Simulation summary

Q: What does LAK with a full core hole on r2SCAN geometries give for an O atom (of a hydroxyl; neighbours Ga at 1.95 Å (which has 4 O), In at 2.24 Å (6 O), In at 2.57 Å (5 O); H at 0.969 Å; 0.97 Å from the defect) at interstitial H (charge +1; as a hydroxyl; nearest metals Ga at 2.5 Å, In at 2.6 Å, In at 2.8 Å, Zn at 2.8 Å and Ga at 2.8 Å) in amorphous InGaZnO4 (1 eV broadening, energy scale calibrated to ZnO's measured peak) (remark: such values missed their lab check; a learned potential made the glass)?
A: The O K-edge XANES onset energy at σ = 0.25 Mb is 533.79 eV, the centroid energy of the O K-edge absorption spectrum between 528 and 548 eV is 539.32 eV, the O K-edge XANES peak energy (peak 1 of 3) is 535.7 eV, the E_peak (O K-edge XAS, 2nd of 3 peaks) is 539.1 eV and the oxygen K-edge NEXAFS peak position (3rd peak out of 3) is 544.7 eV.

Q: What does PBE0-D3(BJ)//ωB97X-D3(BJ) give for the gas-phase dissociative ionization e⁻ + Si(NEt2) → Si + NEt2⁺ (rearranged) + 2 e⁻ (remark: not checked against measurements)?
A: The thermodynamic threshold (T = 0 K) is 8.98 eV.

Q: What does r²SCAN give for an O atom (bonded to 2 In, 1 Ga and 1 Zn at 1.95 to 2.27 Å) in amorphous multicomponent oxide with In, Ga and Zn cations in a mole ratio of 1:3:6 (defect-free, quenched sample 2) (remark: such values missed their lab check; a learned potential made the glass)?
A: The ¹⁷O quadrupolar coupling constant C_Q is 2.33 MHz and the ηQ is 0.61.

Q: What does optB88-vdW//rev-vdW-DF2 give for AlCu4 (P2_13, #198)?
A: The enthalpy of formation at 298 K (harmonic approximation) is -0.115 eV atom⁻¹.